Simulation summary

| Compound | Space group | System | Theory | Result |
|---|---|---|---|---|
| HfSSe | - | sheet, -1.6% uniaxial strain along a shortest lattice vector | DFT (LDA) | lowest optical phonon frequency at Γ (imaginary shown as negative) 51.43 cm-1 |
| SnSi2Ge3 | Imm2 | - | DFT-PBEsol | lowest optical phonon frequency at Γ (imaginary shown as negative) 61.49 cm-1 |
| TaV3C4 | Pm-3m | - | MACE-MPA-0 (machine-learned potential) | lowest optical phonon frequency at Γ (imaginary shown as negative) 146.1 cm-1 |
| tetragonal HfTiCN | No. 123 | +1% isotropic strain within the (001) plane | PET-MAD-S 1.6 (machine-learned potential) | lowest optical phonon frequency at Γ (imaginary shown as negative) 194.9 cm-1 |
| orthorhombic ordered Hf0.5Zr0.5O2 | No. 50 | - | DFT-PBEsol | lowest optical phonon frequency at Γ (imaginary shown as negative) 94.32 cm-1; ε_∞ (isotropic average) 5.368; isotropically averaged refractive index n(λ → ∞) 2.317 |
| Ca2Sc2CAs2 | P-6m2 | +1.2% uniaxial strain along [0001] | DFT-PBE | lowest optical phonon frequency at Γ (imaginary shown as negative) 74.76 cm-1 |
| cubic SnAgNi2 | No. 225 | - | DFT-PBEsol | lowest optical phonon frequency at Γ (imaginary shown as negative) 149.8 cm-1 |
| hexagonal ordered Ta0.5Nb0.5N | No. 174 | - | PET-OMat-S (machine-learned potential) | lowest optical phonon frequency at Γ (imaginary shown as negative) 157.7 cm-1 |